Simulation summary

[HSE06-D3(BJ)//r²SCAN+rVV10] OH-terminated α-cristobalite SiO2(101) with 4.9 OH nm⁻² as single silanols, reaction O-H* + Pd(acac)2 → O-Pd(acac)* + Hacac (first ligand exchange), computational cell spanning 1.63 nm^2 (remark: r2SCAN+rVV10 missed its lab check on barriers; the path ends above the lowest product, and the step's own rise may be far lower): overall energy barrier including desorption (largest rise from any state to a subsequent one) = 2.59 eV
[RPBE//r²SCAN+rVV10] RuAl(110) with 1.0 F per square nanometre adsorbed on its terrace, etch step *RuF + *F → RuF2(g) (the Ru is an adatom, and takes F from the terrace), in-plane supercell area: 1.00 nm2 (remark: not checked against measurements; its electronic state is in doubt; r2SCAN+rVV10's magnetism here may be an artefact; the open-shell product is less sure): overall barrier including desorption (largest rise from any state to a later one) = 3.55 eV